| compound | case | method | remark | result |
|---|---|---|---|---|
| gas-phase reaction Cu(acac)(thf) → Cu(acac) + THF | acac: acetylacetonato, thf: tetrahydrofuran | r²SCAN-D4//PBE0-D3(BJ) | this method missed its lab check | bond dissociation enthalpy at 298 K 90.7 kJ/mol |
| the gas-phase reaction GaCl3(thf) → GaCl3 + THF | thf: tetrahydrofuran | ωB97M-V//PBE0-D3(BJ) | this method missed its lab check | bond dissociation enthalpy at 298 K 117.7 kJ/mol; Gibbs energy of reaction at 298 K and 1 bar 70 kJ/mol; Gibbs energy of reaction at 500 K and 1 bar 36 kJ/mol; Gibbs energy of reaction at 700 K and 1 bar 3 kJ/mol |
| gas-phase reaction ZnMe(OSiMe3) → ZnMe + OSiMe3 | - | ωB97M(2)//PBE0-D3(BJ) | not checked against measurements | bond dissociation enthalpy at 298 K 457.9 kJ/mol |
| gas-phase reaction LaCl3(NH2Me) → LaCl3 + MeNH2 | - | CCSD(T)//PBE0-D3(BJ) | not checked against measurements | bond dissociation enthalpy at 298 K 132.3 kJ/mol |
| gas-phase reaction YCl3(OH2) → YCl3 + H2O | - | r²SCAN-D4//PBE0-D3(BJ) | not checked against measurements | bond dissociation enthalpy at 298 K 114.7 kJ/mol |
| the gas-phase reaction Pt(iPrCp)2 → Pt(iPrCp) + iPrCp | - | ωB97M-V//PBE0-D3(BJ) | not checked against measurements | bond dissociation enthalpy at 298 K 343.1 kJ/mol; Gibbs energy of reaction at 298 K and 1 bar 273 kJ/mol; Gibbs energy of reaction at 500 K and 1 bar 224 kJ/mol; Gibbs energy of reaction at 700 K and 1 bar 176 kJ/mol |
| gas-phase reaction BiMe2F → BiMe2 + F | - | CCSD(T)//PBE0-D3(BJ) | not checked against measurements | bond dissociation enthalpy at 298 K 414.6 kJ/mol |
| gas-phase reaction PdMe2(PMe3)2 → PdMe2(PMe3) + PMe3 | - | ωB97M-V//PBE0-D3(BJ) | not checked against measurements | bond dissociation enthalpy at 298 K 141.6 kJ/mol; Gibbs energy of reaction at 298 K and 1 bar 82 kJ/mol; Gibbs energy of reaction at 500 K and 1 bar 41 kJ/mol; Gibbs energy of reaction at 700 K and 1 bar 1 kJ/mol |
| gas-phase reaction SnCl3(OH) → SnCl3 + OH | - | ωB97M-V//PBE0-D3(BJ) | not checked against measurements | bond dissociation enthalpy at 298 K 353.8 kJ/mol; Gibbs energy of reaction at 298 K and 1 bar 313 kJ/mol; Gibbs energy of reaction at 500 K and 1 bar 284 kJ/mol; Gibbs energy of reaction at 700 K and 1 bar 256 kJ/mol |
| gas-phase reaction InF3(CO) → InF3 + CO | - | CCSD(T)//PBE0-D3(BJ) | - | bond dissociation enthalpy at 298 K 45.7 kJ/mol |
| gas-phase reaction Sc(thd)3 → Sc(thd)2 + thd | thd: 2,2,6,6-tetramethyl-3,5-heptanedionato | ωB97M(2)//PBE0-D3(BJ) | not checked against measurements; the functionals disagree widely | bond dissociation enthalpy at 298 K 524.9 kJ/mol |
| gas-phase reaction As(NMe2)2 → As(NMe2) + NMe2 | - | CCSD(T)//PBE0-D3(BJ) | not checked against measurements; a ground state's spin is unsure | bond dissociation enthalpy at 298 K 233.2 kJ/mol |